## Ag₂Al₂S₃O [Pc, No. 7]
PBEsol results
bulk elastic modulus: 59 GPa